Computed values

When a (10-10) film of intermetallic Hf3RhPd2Al3 (thickness t ≈ 12 Å (ordered-cell indices), Pt substitution at the outermost Pd sites) is calculated with HISS, the DOS within ~0.2 eV of E_F is 0.475 states/eV per atom.
We ran r²SCAN on the intermetallic Pd2Cu(110) surface [I4/mmm] (9.6 Å thick film) and found that its DOS within ~0.2 eV of E_F is 1.120 states/eV per atom.
We ran HSE on the (010) surface plane of strontium silver germanide Sr2AgGe2 [C2/m] (9.3 Å thick film) and found that its DOS within ~0.2 eV of E_F is 0.432 states/eV per atom.
When the (110) surface of NbW4Mo [Amm2] (7.8 Å film) is calculated with r²SCAN+SOC, the DOS within ~0.2 eV of E_F is 0.752 states/eV per atom.
We ran GGA-PBEsol on the intermetallic Zr5FePt2(100) surface [Pbam] (3.6 Å thick film) and found that its DOS within ~0.2 eV of E_F is 0.954 states/eV per atom.
When a (0001) film of scandium nickel silicide Sc2Ni6Si (slab thickness of about 11 Å, surface indexed in the ordered cell) is calculated with HISS, the DOS within ~0.2 eV of E_F is 0.200 states/eV per atom.
We ran GGA-PBEsol on the (001) surface of V11Ir [Immm] (6.2 Å film) and found that its DOS within ~0.2 eV of E_F is 1.417 states/eV per atom.
When the intermetallic CaMg3Zn(010) surface [P2_1/m] (6.4 Å thick film) is calculated with HSE (remark: doubtful), the DOS within ~0.2 eV of E_F is 0.451 states/eV per atom.